Task: estimate the r2SCAN+rVV10 + transition-state theory with a kT/h prefactor result for a regular Si-O bond near the interface of amorphous SiO₂ on β-Ga₂O₃(2̄01) (1.7 Å into the amorphous SiO2 from interface 1, total charge 0, reaction: Si-O + H2O → Si-OH + H-O) (remark: one path at one site in one model; the bonds that change differ from those named; not checked against measurements).
Answer: log10 of the backward rate constant in s⁻¹, including ZPE correction, at 125 °C -2.0 and log10 of the backward rate constant in s⁻¹, including ZPE correction, at 400 °C 4.3

Task: estimate the rev-vdW-DF2 result for decomposition of adsorbed CH₃OH to adsorbed CH₃ and adsorbed OH on Ru(0001) with 5.9 preadsorbed O atoms per nm² (1.02 nm² cell) (remark: not checked against measurements).
Answer: reaction energy E_rxn, non-interacting separate adsorbates 0.02 eV